Simulation summary

MgMnNi4Au2N2 in I4/mmm, #139; MACE-MPA-0 (machine-learned potential) (remark: not the ground state); lowest ω_opt(Γ) (< 0 if imaginary) 57.14 cm-1
Hf2PdSi2 in Immm, #71, at 1.5 GPa; r2SCAN meta-GGA; lowest ω_opt(Γ) (< 0 if imaginary) 120.3 cm-1
Mg2B in P-3m1, #164; SevenNet-0 (machine-learned potential); lowest ω_opt(Γ) (< 0 if imaginary) 48.75 cm-1
SrAgSeCl in P4/nmm; PET-OMAD-S (machine-learned potential); lowest ω_opt(Γ) (< 0 if imaginary) 41.14 cm-1
delafossite ScCuO2 in R-3m, #166; r2SCAN meta-GGA; lowest ω_opt(Γ) (< 0 if imaginary) 133.4 cm-1; orientation-averaged phonon thermal conductivity at 300 K 27.11 W/mK; 300 K lattice thermal conductivity (LTC) transverse to the c axis 22.59 W/mK; phonon thermal conductivity along the c-axis at 300 K 36.15 W/mK; mean phonon thermal conductivity κph at 300 K, excluding phonon-isotope scattering 27.93 W/mK
B2S2Te9 in C2; r2SCAN+D3(BJ); lowest ω_opt(Γ) (< 0 if imaginary) 25.81 cm-1
L12 VRh3, +1.5% uniaxial strain along [111]; r2SCAN meta-GGA; lowest ω_opt(Γ) (< 0 if imaginary) 100.3 cm-1
Mg3CdZn2O6 in P3m1, #156; DFT (PBEsol); lowest ω_opt(Γ) (< 0 if imaginary) 41.00 cm-1
MgNiIn in I4mm, #107; SevenNet-l3i5 (machine-learned potential); lowest ω_opt(Γ) (< 0 if imaginary) 146.1 cm-1
InAl3PSb3 in R3m, -3% uniaxial strain along [11-20], other dimensions held; r2SCAN meta-GGA; lowest ω_opt(Γ) (< 0 if imaginary) 40.75 cm-1
BeZnGe2As4 in I-4, #82, -1% uniaxial strain along [110]; r2SCAN meta-GGA; lowest ω_opt(Γ) (< 0 if imaginary) 90.12 cm-1
ScRh2NiB in P4/mmm, #123; WC; lowest ω_opt(Γ) (< 0 if imaginary) 115.0 cm-1
YPd in Cmcm, #63, -2.4% uniaxial strain along [010]; HSE06 hybrid DFT; lowest ω_opt(Γ) (< 0 if imaginary) 91.77 cm-1
Nb2Ge in P4/nmm; PET-MAD-S 1.6 (machine-learned potential); lowest ω_opt(Γ) (< 0 if imaginary) 95.00 cm-1
beta-Si3N4 in P63/m, +1.12% shear strain between [0001] and [11-20]; HSE06 hybrid DFT; lowest ω_opt(Γ) (< 0 if imaginary) 182.9 cm-1
Ti2NbCN2 in Imm2, #44; DFT (PBEsol); lowest ω_opt(Γ) (< 0 if imaginary) 194.3 cm-1; electron-phonon coupling strength λ 0.600; electronic mean free path ℓ at 300 K 4.804 nm
BaCa4Cd in P4/mmm, +3% biaxial strain in the (001) plane; AM05; lowest ω_opt(Γ) (< 0 if imaginary) 44.01 cm-1
GaScIn2N4 in Cmmm; MACE-MPA-0 (machine-learned potential); lowest ω_opt(Γ) (< 0 if imaginary) -53.65 cm-1
I2Br in C2; rVV10; lowest ω_opt(Γ) (< 0 if imaginary) 25.75 cm-1
FeAlO4 in P2_1/c, #14, on the lattice of RuAlO4; r2SCAN meta-GGA; lowest ω_opt(Γ) (< 0 if imaginary) 77.83 cm-1
InRuAs in P-62m, #189; DFT (PBEsol); lowest ω_opt(Γ) (< 0 if imaginary) -36.66 cm-1
NbWSSe3 in P3m1, at 8 GPa; r2SCAN+D3(BJ); lowest ω_opt(Γ) (< 0 if imaginary) 37.61 cm-1
Mo2PtCu in Pmm2, #25; PET-OMat-S (machine-learned potential); lowest ω_opt(Γ) (< 0 if imaginary) 85.58 cm-1
WMoPtAl9 in P312, #149; DFT (PBEsol); lowest ω_opt(Γ) (< 0 if imaginary) 86.69 cm-1
InWN3 in P2_1/m, #11; PET-MAD-S 1.6 (machine-learned potential); lowest ω_opt(Γ) (< 0 if imaginary) 49.79 cm-1
BeHgGeS4 in I-4, #82, on the lattice of BeHgGeSe4; HISS; lowest ω_opt(Γ) (< 0 if imaginary) 47.83 cm-1
Mo4Pd in Fmmm, #69; PET-OMat-S (machine-learned potential); lowest ω_opt(Γ) (< 0 if imaginary) -69.34 cm-1
cubic MgO2, -1.5% biaxial strain in the (001) plane; r2SCAN meta-GGA; lowest ω_opt(Γ) (< 0 if imaginary) 222.8 cm-1
PtNiS4 in P2/m, #10; vdW-DF-C09 (remark: doubtful: it relaxed to a cell whose proportions differ from the given one's by over 8%); lowest ω_opt(Γ) (< 0 if imaginary) 143.4 cm-1
Sc2CrS4 in C2/m, #12; DFT (PBEsol); lowest ω_opt(Γ) (< 0 if imaginary) 121.0 cm-1
In4PNSb2 in R3m; DFT (PBEsol); lowest ω_opt(Γ) (< 0 if imaginary) 24.50 cm-1
CuNi3In4 in Im-3m, #229; HSE12; lowest ω_opt(Γ) (< 0 if imaginary) 50.70 cm-1